First-principles data

ZrMoWO₈ (Cm), +0.75% axial strain in the [010] direction by HSE06 => average electron effective mass 0.86 m0
AgAu₃Al₄O₈ (R-3m) by AM05 => average electron effective mass 0.64 m0
AuSb₃O₆ (P2/m), at p = 10 GPa by TASK (remark: doubtful) => average electron effective mass 1.46 m0
fergusonite LuNbO₄, at the lattice parameters of DyNbO₄ by HSE06 (remark: doubtful) => average electron effective mass 1.32 m0
Mg2V2O7 (P-1), -0.5% uniaxial strain along [010] by HISS (remark: doubtful) => average electron effective mass 4.85 m0
B₃NP₂ (P3m1) by r²SCAN => average electron effective mass 0.38 m0
C₁₈H₁₀Cl₂O₂S₂ (P-1), +1.5% axial strain in the [100] direction by r²SCAN => average electron effective mass 5.15 m0
wurtzite BeO (P6₃mc), uniaxial [1-100] strain of -3.6%, laterally clamped by r2SCAN+rVV10 => average electron effective mass 0.61 m0